First-principles data

bare anatase TiO2(101), C atom (in C4F6; bonded to 2 F and 2 C; one of 2 alike) of reacted hexafluorobutadiene (rearranged), coverage 0.86 per nm² | r²SCAN ΔSCF on r²SCAN+rVV10 geometries (remark: its lab check passed, but had no case like this; other products may be lower) | C 1s binding energy (referenced to the vacuum level of the adsorbate-free surface, calibrated to one measured line) 296.38 eV
AlN, H–Sc defect pair (Hᵢ–Sc_{Al}), charge 0, spin 1/2, about Cs symmetry, nucleus: N with 3 Al at 1.87 to 1.88 Å, 1 Sc at 2.11 Å and 1 H at 2.15 Å, 2.15 Å from the atom with the most spin | PBEsol on HSE06 geometries (remark: this charge is never the stable one) | ¹⁴N isotropic hyperfine coupling constant 8.04 MHz | axial part b of the ¹⁴N hyperfine interaction (A∥ = a_iso + 2b) 3.59 MHz | ¹⁴N nuclear quadrupole coupling constant -0.69 MHz | ∫(ρ↑ − ρ↓) dV over the atom's Voronoi cell 0.068 electrons
polar orthorhombic (Pca21) HfO2 with Mg on 3.12% of the cation sites, compensating vacancies on 1.56% of the O sites and uncompensated vacancies on 1.56% of the O sites, stress-free, one quasi-random Hf31MgO62 cell, single domain, axis 1 the long one and 3 along the polarization as counted from fluorite | DFT-r2SCAN (remark: not checked against measurements) | stiffness tensor element c11 367 GPa | stiffness tensor element c22 394 GPa | stiffness tensor element c33 395 GPa | stiffness tensor element c23 129 GPa | stiffness tensor element c13 108 GPa | stiffness tensor element c12 140 GPa
non-crystalline In–Ga–Zn oxide with [In]:[Ga]:[Zn] = 2:1:1, O atom (bonded to 1 In, 1 Ga and 2 Zn; 3.56 Å from the defect) at an O vacancy holding one H (charge -1; as H on metal; the missing O was bonded to 1 In and 2 Ga; nearest metals Ga at 1.9 Å, Ga at 2.0 Å, In at 2.3 Å, In at 3.0 Å and Zn at 3.5 Å) | LAK on r²SCAN geometries (remark: such values missed their lab check; a learned potential made the glass; it may ionize in a larger cell; metals trap two of the electrons, and in HSE06 such forms are almost never as stable as charge +1) | ¹⁷O quadrupolar coupling constant C_Q 2.55 MHz
α-phase Al₂O₃(0001) surface after hydroxylation, with an areal density of bridging OH of 15.3 nm⁻², reaction O-H* + VCl4 → O-VCl3* + HCl (first ligand exchange), surface cell area 1.37 nm² | RPBE//r²SCAN+rVV10 (remark: not checked against measurements; other bonds change too) | pre-reaction adsorption energy, negative when bound -0.28 eV | overall reaction energy, from separated reactants to separated products 0.29 eV | energy of reaction from isolated reactants to adsorbed products, before any product desorbs 0.18 eV | product desorption energy 0.11 eV
Zr(CH3O)(MeCp)2(CH3) adsorbed on Si-terminated ZrSi2(021) (axes c < a < b) | rev-vdW-DF2 (remark: this method missed its lab check on binding energies) | adsorption free energy in the harmonic approximation at 200 °C and 10 Pa 0.14 eV | adsorption free energy in the harmonic approximation at 300 °C and 10 Pa 0.46 eV | adsorption free energy in the harmonic approximation at 400 °C and 10 Pa 0.77 eV
non-crystalline In–Ga–Zn oxide with [In]:[Ga]:[Zn] = 1:4:1, Zn atom (with a share of the trapped electrons; neighbours O at 2.06, 2.16, 2.21, 2.22 and 2.41 Å; nearest metal Ga at 2.56 Å; 5.58 Å from the defect) at interstitial H (charge -1; as a hydroxyl; nearest metals Ga at 2.4 Å, Ga at 2.6 Å, Zn at 2.7 Å, Ga at 2.8 Å and In at 3.0 Å) | r²SCAN ΔSCF (remark: not checked against measurements; a learned potential made the glass; it may ionize in a larger cell; metals trap two of the electrons, and in HSE06 such forms are almost never as stable as charge +1; without the cell's charged background, about 0.2 eV higher per unit of positive charge) | Zn 2p core-level shift (CLS) from the mean Zn binding energy in the pristine film -0.28 eV
a-HfO₂ with OH coverage of 6.7 nm⁻², O atom (in CH3O3S; bonded to S, and to Hf of the surface; one of 2 alike) of reacted MeSO3H (split into CH3O3S (on Hf) and H (on O)), adsorbed at an areal density of 0.84/nm² | r²SCAN ΔSCF on r²SCAN+rVV10 geometries (remark: not checked against measurements; one small patch, and a learned potential made the glass; other products may be lower) | initial-state part of the O 1s shift (relative to O bonded to S in gaseous MeSO3H) -0.42 eV